First-principles data

| crystal | case | functional | remark | result |
|---|---|---|---|---|
| dried a-SiO₂ with strained, exposed Si atoms and 1.4 free OH groups per nm² | C atom (bonded to 3 H and N; one of 6 alike) of intact adsorbed HfCp(NMe2)3, θ = 0.69 nm⁻² | PBEsol ΔSCF on r2SCAN+rVV10 geometries | its lab check passed, but had no case like this; one small patch, and a learned potential made the glass; the surface is metastable, as it has a lower form; partly dissociated, with a bond stretched by over 18% | core-level C 1s binding energy (from the vacuum level of the adsorbate-free surface, calibrated to one measured line) 291.52 eV |
| monoclinic HfO₂(1̄11) hydroxylated to 2.3 bridged and 2.3 terminal OH groups/nm² | C atom (bonded to 2 H, N and C) of intact adsorbed (3-aminopropyl)triethoxysilane, θ = 0.76 nm⁻² | r2SCAN ΔSCF on r2SCAN+rVV10 geometries | its lab check passed, but had no case like this; partly dissociated, with a bond stretched by over 18%; a bond of the surface opens | core-level C 1s binding energy (from the vacuum level of the adsorbate-free surface, calibrated to one measured line) 291.04 eV |
| a-Al₂O₃ (7.2 F/nm²) | C atom (bonded to 3 H and C; C-C 1.53 Å) of intact adsorbed AlEt3, θ = 0.90 nm⁻² | PBEsol ΔSCF on r2SCAN+rVV10 geometries | its lab check passed, but had no case like this; one small patch, and a learned potential made the glass; the surface is metastable, as it has a lower form; partly dissociated, with a bond stretched by over 18%; a bond of the surface opens | core-level C 1s binding energy (from the vacuum level of the adsorbate-free surface, calibrated to one measured line) 290.93 eV |
| clean Ru(0001) surface | C atom (in C14H16Ru; bonded to 2 C and Ru, and to Ru of the surface) of reacted Ru(EtCp)2 (split into C14H16Ru (on Ru) and 2 × H (on Ru)), θ = 0.99 nm⁻² | r2SCAN ΔSCF on r2SCAN+rVV10 geometries | its lab check passed, but had no case like this; other products may be lower | core-level C 1s binding energy (from the Fermi level, calibrated to one measured line) 284.12 eV |